GAM run on orthorhombic ZnZr3 (No. 63), cell parameters taken from MgZr3 finished: electronic density of states near the Fermi level (within about 0.2 eV) = 1.482 states/eV per atom
rVV10 run on Mg3InAlS6 (R3m) finished: frequency of the lowest Γ-point optical mode (negative values denote imaginary frequencies) = 30.49 cm⁻¹
DFT (PBEsol) run on tetragonal Mg5SSe4 (No. 139), +0.75% isotropic strain within the (001) plane finished: mean atomic volume = 19.9 A^3/atom
hybrid DFT (HSE06) run on Ba2ScO3F (P4/nmm), on the lattice of Ba2YO3F finished: mean nearest-neighbour distance = 2.318 angstrom, ⟨dNN⟩ (Sc site, 5-fold coordination) = 2.153 angstrom
DFT-LDA run on tetragonal K2HgSiSe4 (No. 121) finished: mean atomic volume = 25.0 A^3/atom
DFT (PBEsol) run on orthorhombic RuRhPtAl3 (No. 38), +1.5% isotropic strain within the (001) plane finished: mean atomic volume = 13.7 A^3/atom
DFT (r2SCAN) run on tetragonal YSeF (No. 129) (remark: doubtful) finished: mh* (harmonic average over directions) = 0.529 m0
MS-PBEl run on monoclinic LaCoAl (No. 12) finished: electronic density of states near the Fermi level (within about 0.2 eV) = 0.623 states/eV per atom
DFT (PBEsol) run on Sr2Fe2OS2Cl2 (I4/mmm), -2% uniaxial strain along [001] (remark: without LO-TO splitting) finished: highest Γ-point phonon frequency = 346 cm⁻¹
hybrid DFT (HSE06) run on hexagonal V2GeN (No. 194) finished: B0 = 196 GPa
DFT (PBEsol) run on tetragonal ZrAlSe (No. 129) finished: mean atomic volume = 19.3 A^3/atom
DFT (PBEsol) run on monoclinic CaIn2Si2 (No. 12) finished: electronic density of states near the Fermi level (within about 0.4 eV) = 0.178 states/eV per atom, highest zone-center phonon frequency of the computed cell = 303.1 cm⁻¹
r²SCAN+SOC run on tetragonal Mg4LaZn3 (No. 123) finished: electronic density of states near the Fermi level (within about 0.2 eV) = 0.646 states/eV per atom
DFT (r2SCAN) run on BaNa2Y (P4/mmm) finished: electronic density of states near the Fermi level (within about 0.2 eV) = 1.447 states/eV per atom, orientationally averaged unscreened plasma frequency = 3.002 eV, ab-plane unscreened plasma frequency = 3.276 eV, free-carrier plasma energy in the c direction = 2.360 eV, ρ × λ (directional average) = 18.67 10⁻¹⁶ Ω m², bulk resistivity × MFP, basal plane = 15.56 10⁻¹⁶ Ω m²
hybrid DFT (HSE06) run on hexagonal TiRhAs (No. 189) finished: calculated band gap = 0.00 eV
DSH run on cubic BAs, -2% [001] uniaxial strain finished: calculated band gap = 1.49 eV; vs experiment: unstrained BAs (cubic, F-43m): band gap 1.81 eV
hybrid DFT (HSE06) run on trigonal Nb6C2N (No. 149) finished: formation enthalpy = -0.80 eV atom⁻¹
DFT (r2SCAN) run on monoclinic V4CN3 (No. 10), cell parameters taken from Nb4CN3 finished: mean nearest-neighbour distance = 2.185 angstrom, ⟨dNN⟩ (V site, 6-fold coordination) = 2.216 angstrom
DFT (PBEsol) run on tetragonal Fe2IrAl3 (No. 123) finished: lattice parameter a = 2.900 angstrom, length of lattice vector c = 8.642 angstrom, mass density = 8.792 g cm⁻³, mean nearest-neighbour distance = 2.488 angstrom, average distance d_avg from Ir to the 14 nearest atoms = 2.723 angstrom
DFT (PBEsol) run on trigonal BeCd2Te3 (No. 156), -1.2% isotropic strain within the (0001) plane finished: frequency of the lowest Γ-point optical mode (negative values denote imaginary frequencies) = 20.16 cm⁻¹
hybrid DFT (HSE06) run on TiWCAs (P63mc) (remark: without LO-TO splitting) finished: highest Γ-point phonon frequency = 661 cm⁻¹
DFT (PBEsol) run on monoclinic TiRhCu (No. 15), +4.5% isotropic strain within the (010) plane finished: electronic density of states near the Fermi level (within about 0.2 eV) = 0.547 states/eV per atom, ΔE vs. the undeformed cell = 54.83 meV atom⁻¹, average in-plane stress (tensile positive) = 13.35 GPa
MACE-MPA-0 (machine-learned potential) run on trigonal In3Bi2 (No. 164) finished: mean atomic volume = 34.0 A^3/atom
hybrid DFT (HSE06) run on monoclinic HfTiGe2O8 (No. 8) finished: lattice parameter a = 10.46 angstrom, unit-cell parameter b = 3.765 angstrom, length of lattice vector c = 7.510 angstrom, mass density = 6.003 g cm⁻³, mean nearest-neighbour distance = 1.891 angstrom, lattice parameter β (conventional cell) = 110.9 °
MACE-MPA-0 (machine-learned potential) run on Sc6In2O (Fm-3m) finished: B0 = 73 GPa
PET-MAD-S 1.6 (machine-learned potential) run on chalcopyrite ZnSnN2 (No. 122), -1% isotropic strain within the (001) plane (remark: without LO-TO splitting) finished: highest Γ-point phonon frequency = 662 cm⁻¹
DFT (PBEsol) run on wurtzite-derived MgGeN2 finished: ε∞ (isotropic average) = 5.056, long-wavelength refractive index n∞ averaged over polarisation directions = 2.248
HISS run on tetragonal CaMgAu2 (No. 123) finished: B0 = 63 GPa
DFT (PBEsol) run on rhombohedral GdScO2 (No. 166) (remark: without LO-TO splitting) finished: highest Γ-point phonon frequency = 617 cm⁻¹
MACE-MPA-0 (machine-learned potential) run on Mg4ScAg (P4/mmm) finished: frequency of the lowest Γ-point optical mode (negative values denote imaginary frequencies) = 75.83 cm⁻¹
rVV10 run on monoclinic Sn2ZrF8 (No. 12), +1.2% isotropic strain within the (001) plane finished: frequency of the lowest Γ-point optical mode (negative values denote imaginary frequencies) = 63.89 cm⁻¹
PET-OMat-S (machine-learned potential) run on tetragonal TiIr2Ga (No. 123) finished: B0 = 213 GPa